Compound; Symmetry; Case; Theory; Remark; Result
CuPt7; Fm-3m; neutral Pt-site vacancy (VPt); r2SCAN with the RPA's correction; -; RPA-corrected platinum vacancy formation energy 1.30 eV
W5Mo3; P4/mmm; -; r2SCAN+rVV10; -; heat of formation 0.00 eV per atom
Ga7Li3; R-3m; -; DFT (r2SCAN); -; heat of formation -0.24 eV per atom
AgCu(001) surface; P4/nmm; -; DFT (r2SCAN); on (001), next to Ag; "dissociation barrier of adsorbed H2O (r2SCAN) 1.33 eV; r2SCAN E_act for surface dissociation of H2O (gas-phase initial state) 1.07 eV; E_ads(dissociated H2O, adjacent fragments, r2SCAN) 0.54 eV; r²SCAN transition state energy for dissociative chemisorption of H2O 1.069 eV"
AsO4Tb; I4_1/amd; -; r2SCAN+rVV10; -; K0 149 GPa
Ga3InSe4; P3m1; neutral Se-site vacancy (VSe), selenium-rich environment; r2SCAN+rVV10; -; formation enthalpy 1.76 eV
Ca7O48Pd8ScTe8; P1; -; r2SCANh; -; heat of formation -1.51 eV per atom
LaCoGe; P4/nmm; -; DFT (r2SCAN); -; "theoretical density 7.09 g/cm3; energy above the convex hull of competing phases 35 meV per atom; cohesive energy Ec 4.78 eV per atom; Fermi-level density of states 0.35 per eV per atom"
AlAsO3; Pnma; -; DFT (r2SCAN); -; net spin moment 0.00 Bohr magnetons per atom
Al2Co3Fe(110) surface; P4/mmm; -; PET-MAD, on structures that it relaxed and DFT didn't; on (110), with the saddle 0.32 eV below the gas; MLIP activation barrier Ea for N2 dissociation from the gas phase at MLIP-optimized geometries 0.00 eV
Ge15O56Sc16Zr; R-3m; -; hybrid DFT (HSE06); -; calculated VBM–CBM gap 5.48 eV
HfReW; Cmcm; NSP calculation; DFT (r2SCAN); -; calculated VBM–CBM gap 0.00 eV